Simulation summary

r²SCAN gives BPt<sub>3</sub>Y in P4mm a volume of 16 Å³ per atom.